Calculated properties

formula	space group	case	method	remark	result	measured
Co5 Mo1	P-62m	-	r2SCAN	doubtful	lattice constant a 4.374 Å; c-axis length 4.100 Å	-
Al1 In1 Mg3 O6	R3m	-	r2SCAN	-	lattice constant a 3.280 Å; c-axis length 40.39 Å	-
SrLa2O4	Fd-3m	-	HSE06	-	lattice constant a 10.30 Å	-
K2 Li2 O4 Rh1	C2/m	Na atom occupying a Li lattice site, 12.5% Na substitution	r2SCAN	-	lattice constant a 12.00 Å; cell parameter along the b axis 3.249 Å; c-axis length 6.023 Å; average bond length at the dopant site (4 nearest neighbors) 2.127 Å; relative change in volume per atom 3.847 %	-
Cl3 H2 I1 La2	P3m1	-	HSE06+D3	-	lattice constant a 4.076 Å; c-axis length 13.89 Å	-
Ag1 Sb1 Se2	R-3m	-	r2SCAN	-	lattice constant a 4.099 Å; c-axis length 19.67 Å; mass per unit volume 6.746 g cm⁻³; mean distance to the closest neighbouring atom 2.869 Å; average distance from Sb to its 6 nearest neighbors 2.898 Å	density 6.6 g/cm³ (rhombohedral)
Br2 Se2 Zr1	C2/m	-	r²SCAN+D3(BJ)	-	lattice constant a 6.770 Å; cell parameter along the b axis 12.47 Å; c-axis length 7.029 Å	-
C1 Mn3 Zn1	Pm-3m	-	r2SCAN	-	lattice constant a 3.970 Å	a = 3.924 Å (cubic, 298 K)
Rb2LiRhH6	P-3m1	-	r2SCAN	-	lattice constant a 5.963 Å; c-axis length 4.897 Å	-
Ba1 Cu1 Sb1	P63/mmc	Sn atom occupying a Sb lattice site, 1 out of 8	r2SCAN	-	lattice constant a 4.583 Å; c-axis length 9.688 Å; average bond length at the dopant site (3 nearest neighbors) 2.625 Å; relative change in volume per atom 0.585 %	-
TaW3Mo4	Pmmm	V substituting for W (site 2 of 2), 1 in 12	r2SCAN	-	lattice constant a 3.164 Å; cell parameter along the b axis 4.482 Å; c-axis length 8.967 Å; average bond length at the dopant site (8 nearest neighbors) 2.732 Å; relative change in volume per atom -0.478 %	-
K1 S2 Sm1	R-3m	-	PBEsol	-	lattice constant a 4.108 Å; c-axis length 21.57 Å	a = 4.107, c = 21.76 Å (α-NaFeO2 type, X-ray diffraction)
Fe1 Sc3 Si3	C2/m	Hf atom occupying a Sc lattice site (10-fold site), 1 out of 18	r2SCAN	-	lattice constant a 9.845 Å; cell parameter along the b axis 3.961 Å; c-axis length 12.76 Å; average bond length at the dopant site (10 nearest neighbors) 2.825 Å; relative change in volume per atom -0.243 %	-
Ag1 Al7 La2	P4mm	Zn atom occupying an Al lattice site (site 4 of 5), 1 out of 28	r2SCAN	-	lattice constant a 4.350 Å; c-axis length 11.12 Å; average bond length at the dopant site (4 nearest neighbors) 2.607 Å; relative change in volume per atom -0.343 %	-
Ni2 Si2 Zr1	I4/mmm	Al atom occupying a Ni lattice site, 1 out of 10	r2SCAN	-	lattice constant a 3.737 Å; c-axis length 9.838 Å; average bond length at the dopant site (4 nearest neighbors) 2.413 Å; relative change in volume per atom 1.337 %	-
LiNa2F4	Fd-3m	-	r2SCAN	-	lattice constant a 8.884 Å	-